First-principles data

orthorhombic Al2Rh3IrW2 in Amm2 | hybrid DFT (HSE06) | calculated band gap 0.00 eV